Computed values

At the r2SCAN+rVV10 level, ZrTiSi [Fmmm] (partner: Zn(0001)) shows a work of adhesion to Zn(0001) by r2SCAN+rVV10 of 3.23 J/m² and a wetting ratio with Zn(0001) by r2SCAN+rVV10 of 2.72.
At the r2SCAN+rVV10 level, TaCrBe [#74] (partner: Zn(0001)) shows a work of adhesion to Zn(0001) by r2SCAN+rVV10 of 3.77 J/m².
At the r2SCAN+rVV10 level, Zr6Re6AlSi5 [#190] shows a work of adhesion to Zn(0001) by r2SCAN+rVV10 of 3.60 J/m² and a wetting ratio with Zn(0001) by r2SCAN+rVV10 of 3.03.
According to r2SCAN+rVV10, TaW4 [#12] (partner: Zn(0001)) has a work of adhesion to Zn(0001) by r2SCAN+rVV10 of 3.86 J/m² and a wetting ratio with Zn(0001) by r2SCAN+rVV10 of 3.25.
According to r2SCAN+rVV10, TaNb6W3 [#11] has a work of adhesion to Zn(0001) by r2SCAN+rVV10 of 3.28 J/m² and a wetting ratio with Zn(0001) by r2SCAN+rVV10 of 2.75.
According to r2SCAN+rVV10, Mo2Ni3P [#212] has a work of adhesion to Zn(0001) by r2SCAN+rVV10 of 3.17 J/m² and a wetting ratio with Zn(0001) by r2SCAN+rVV10 of 2.67.